Calculated properties

Formula  Symmetry  Theory  Remark  max. atomic moment [μB]  Saturation magnetization [T]  Energy of the lowest non-ferromagnetic order relative to the ferromagnetic state [meV per magnetic atom]
monoclinic LiMn$_3$Cr$_2$O$_8$ (lithium manganese chromium oxide)  Cm  r2SCAN+U  the magnetic order is undecided  3.99  0.64  -9
orthorhombic Mn$_4$NF$_5$  Cmmm  r2SCAN+U  -  4.25  0.00  -70